Simulation summary

Q: What does PET-OMat-S (machine-learned potential) give for a neutral Mo vacancy defect in TaMoN2 (P-3m1, trigonal) (36-atom supercell, elemental reference states)?
A: The formation energy is 1.08 eV.

Task: estimate the PBEsol result for La2TaSbO8 (Cm, monoclinic).
Answer: formation energy -2.84 eV per atom